{"formula": "Ag5 Cl12 Os2", "sg": "P-1, no. 2", "xc": "r2SCAN+rVV10", "mean net atomic charge of Ag from Bader analysis [e]": 0.63, "mean net atomic charge of Os from Bader analysis [e]": 1.20, "mean net atomic charge of Cl from Bader analysis [e]": -0.46}
{"formula": "Cu2 Sn1 Y5", "sg": "I4/mcm, no. 140", "xc": "DFT-r2SCAN", "mean net atomic charge of Y from Bader analysis [e]": 1.34, "mean net atomic charge of Cu from Bader analysis [e]": -1.98, "mean net atomic charge of Sn from Bader analysis [e]": -2.49}
{"formula": "Au3 Sn1 Sr1", "sg": "I4mm, no. 107", "xc": "DFT-r2SCAN", "mean net atomic charge of Sr from Bader analysis [e]": 1.51, "mean net atomic charge of Au from Bader analysis [e]": -0.66, "mean net atomic charge of Sn from Bader analysis [e]": 0.48}
{"formula": "C10H23NOZn", "sg": "P-1", "xc": "r2SCAN+rVV10", "mean net atomic charge of N from Bader analysis [e]": -1.08, "mean net atomic charge of H from Bader analysis [e]": 0.00, "mean net atomic charge of Zn from Bader analysis [e]": 1.07, "mean net atomic charge of C from Bader analysis [e]": 0.12, "mean net atomic charge of O from Bader analysis [e]": -1.23}
{"formula": "B2 Ni8 Pt1", "sg": "C2/m, no. 12", "xc": "DFT-r2SCAN", "mean net atomic charge of Ni from Bader analysis [e]": 0.14, "mean net atomic charge of Pt from Bader analysis [e]": -0.67, "mean net atomic charge of B from Bader analysis [e]": -0.23}
{"formula": "CsTl2AgTe2", "sg": "Pmc21", "xc": "r2SCAN+rVV10", "mean net atomic charge of Cs from Bader analysis [e]": 0.75, "mean net atomic charge of Tl from Bader analysis [e]": 0.38, "mean net atomic charge of Ag from Bader analysis [e]": 0.06, "mean net atomic charge of Te from Bader analysis [e]": -0.78}
{"formula": "Ba6 S4 Te1", "sg": "Cmcm, no. 63", "xc": "r2SCAN+rVV10", "mean net atomic charge of Ba from Bader analysis [e]": 1.30, "mean net atomic charge of Te from Bader analysis [e]": -1.49, "mean net atomic charge of S from Bader analysis [e]": -1.52}
{"formula": "Lu4 N2 S3", "sg": "C2/m, no. 12", "xc": "DFT-r2SCAN", "mean net atomic charge of Lu from Bader analysis [e]": 1.97, "mean net atomic charge of N from Bader analysis [e]": -1.83, "mean net atomic charge of S from Bader analysis [e]": -1.41}
{"formula": "Ag2 Eu1 S4 Sn1", "sg": "I222, no. 23", "xc": "DFT-r2SCAN", "mean net atomic charge of Ag from Bader analysis [e]": 0.39, "mean net atomic charge of Eu from Bader analysis [e]": 1.57, "mean net atomic charge of Sn from Bader analysis [e]": 1.58, "mean net atomic charge of S from Bader analysis [e]": -0.98}
{"formula": "La2 Pt1 Si3", "sg": "Fmmm, no. 69", "xc": "DFT-r2SCAN", "mean net atomic charge of La from Bader analysis [e]": 1.55, "mean net atomic charge of Pt from Bader analysis [e]": -1.79, "mean net atomic charge of Si from Bader analysis [e]": -0.44}
{"formula": "Ga1 Ni4 Rh4", "sg": "I4/mmm, no. 139", "xc": "DFT-r2SCAN", "mean net atomic charge of Ni from Bader analysis [e]": 0.10, "mean net atomic charge of Rh from Bader analysis [e]": -0.24, "mean net atomic charge of Ga from Bader analysis [e]": 0.55}
{"formula": "Fe1 I12 Tb7", "sg": "R-3, no. 148", "xc": "r2SCAN+rVV10", "mean net atomic charge of Tb from Bader analysis [e]": 1.54, "mean net atomic charge of Fe from Bader analysis [e]": -2.49, "mean net atomic charge of I from Bader analysis [e]": -0.69}
{"formula": "FeSe2", "sg": "Cmce", "xc": "r2SCAN+rVV10", "mean net atomic charge of Fe from Bader analysis [e]": 0.85, "mean net atomic charge of Se from Bader analysis [e]": -0.43}
{"formula": "Al3 Lu1 O8 Pb2", "sg": "Pn-3m, no. 224", "xc": "DFT-r2SCAN", "mean net atomic charge of Pb from Bader analysis [e]": 1.35, "mean net atomic charge of Lu from Bader analysis [e]": 2.27, "mean net atomic charge of Al from Bader analysis [e]": 2.57, "mean net atomic charge of O from Bader analysis [e]": -1.59}
{"formula": "Al1 Cl6 N1 S2", "sg": "P2_1/m, no. 11", "xc": "r2SCAN+rVV10", "mean net atomic charge of Al from Bader analysis [e]": 2.46, "mean net atomic charge of N from Bader analysis [e]": -1.54, "mean net atomic charge of S from Bader analysis [e]": 1.33, "mean net atomic charge of Cl from Bader analysis [e]": -0.60}
{"formula": "yttrium monosilicide", "sg": "P2_1/m, no. 11", "xc": "DFT-r2SCAN", "mean net atomic charge of Y from Bader analysis [e]": 1.51, "mean net atomic charge of Si from Bader analysis [e]": -1.51}
{"formula": "Fe1 Ga2 Mn1 Pd4", "sg": "P4/mmm, no. 123", "xc": "DFT-r2SCAN", "mean net atomic charge of Mn from Bader analysis [e]": 0.91, "mean net atomic charge of Fe from Bader analysis [e]": 0.72, "mean net atomic charge of Pd from Bader analysis [e]": -0.65, "mean net atomic charge of Ga from Bader analysis [e]": 0.48}
{"formula": "Ag1 Hf3", "sg": "Pm-3n, no. 223", "xc": "DFT-r2SCAN", "mean net atomic charge of Hf from Bader analysis [e]": 0.59, "mean net atomic charge of Ag from Bader analysis [e]": -1.77}
{"formula": "Br1 K1 O2 Te1", "sg": "P2_1/m, no. 11", "xc": "DFT-r2SCAN", "mean net atomic charge of K from Bader analysis [e]": 0.86, "mean net atomic charge of Te from Bader analysis [e]": 2.30, "mean net atomic charge of Br from Bader analysis [e]": -0.73, "mean net atomic charge of O from Bader analysis [e]": -1.22}
{"formula": "Au8 Ca1 Mg2", "sg": "C2/m, no. 12", "xc": "DFT-r2SCAN", "mean net atomic charge of Ca from Bader analysis [e]": 1.41, "mean net atomic charge of Mg from Bader analysis [e]": 1.64, "mean net atomic charge of Au from Bader analysis [e]": -0.59}
{"formula": "Sr3Cu2Ga2", "sg": "Pbcm", "xc": "DFT-r2SCAN", "mean net atomic charge of Sr from Bader analysis [e]": 1.24, "mean net atomic charge of Cu from Bader analysis [e]": -0.73, "mean net atomic charge of Ga from Bader analysis [e]": -1.13}
{"formula": "Rb4SnBr6", "sg": "R-3c", "xc": "r2SCAN+rVV10", "mean net atomic charge of Rb from Bader analysis [e]": 0.85, "mean net atomic charge of Sn from Bader analysis [e]": 1.14, "mean net atomic charge of Br from Bader analysis [e]": -0.76}
{"formula": "Cr1 F6 Rb3", "sg": "Fm-3m, no. 225", "xc": "r2SCAN+U", "mean net atomic charge of Rb from Bader analysis [e]": 0.91, "mean net atomic charge of Cr from Bader analysis [e]": 2.04, "mean net atomic charge of F from Bader analysis [e]": -0.80}
{"formula": "Ag3 Al4 Ga2", "sg": "P-1, no. 2", "xc": "DFT-r2SCAN", "mean net atomic charge of Ag from Bader analysis [e]": -0.62, "mean net atomic charge of Ga from Bader analysis [e]": -0.32, "mean net atomic charge of Al from Bader analysis [e]": 0.63}
{"formula": "Ni21 Zr8", "sg": "P-1, no. 2", "xc": "DFT-r2SCAN", "mean net atomic charge of Zr from Bader analysis [e]": 1.58, "mean net atomic charge of Ni from Bader analysis [e]": -0.60}
{"formula": "In3 Mg2 Rh2", "sg": "C2/m, no. 12", "xc": "DFT-r2SCAN", "mean net atomic charge of Mg from Bader analysis [e]": 1.55, "mean net atomic charge of Rh from Bader analysis [e]": -1.65, "mean net atomic charge of In from Bader analysis [e]": 0.07}
{"formula": "Ca6 O1 P3", "sg": "Cmc2_1, no. 36", "xc": "r2SCAN+rVV10", "mean net atomic charge of Ca from Bader analysis [e]": 1.39, "mean net atomic charge of P from Bader analysis [e]": -2.27, "mean net atomic charge of O from Bader analysis [e]": -1.56}
{"formula": "B4 Ru10 Sc3 Ta3", "sg": "Amm2, no. 38", "xc": "DFT-r2SCAN", "mean net atomic charge of Sc from Bader analysis [e]": 1.61, "mean net atomic charge of Ta from Bader analysis [e]": 1.32, "mean net atomic charge of Ru from Bader analysis [e]": -0.75, "mean net atomic charge of B from Bader analysis [e]": -0.32}
{"formula": "Ba5 In1 Pt2", "sg": "Immm, no. 71", "xc": "DFT-r2SCAN", "mean net atomic charge of Ba from Bader analysis [e]": 1.02, "mean net atomic charge of Pt from Bader analysis [e]": -1.72, "mean net atomic charge of In from Bader analysis [e]": -1.64}
{"formula": "Cl6 Pb4 Se1", "sg": "Cm, no. 8", "xc": "r2SCAN+rVV10", "mean net atomic charge of Pb from Bader analysis [e]": 1.26, "mean net atomic charge of Se from Bader analysis [e]": -0.89, "mean net atomic charge of Cl from Bader analysis [e]": -0.69}
{"formula": "Cu1 Ir1 La2", "sg": "P4/mmm, no. 123", "xc": "DFT-r2SCAN", "mean net atomic charge of La from Bader analysis [e]": 1.35, "mean net atomic charge of Ir from Bader analysis [e]": -1.67, "mean net atomic charge of Cu from Bader analysis [e]": -1.03}
{"formula": "Sm5Si3C", "sg": "P63/mcm", "xc": "DFT-r2SCAN", "mean net atomic charge of Sm from Bader analysis [e]": 1.48, "mean net atomic charge of Si from Bader analysis [e]": -1.83, "mean net atomic charge of C from Bader analysis [e]": -1.94}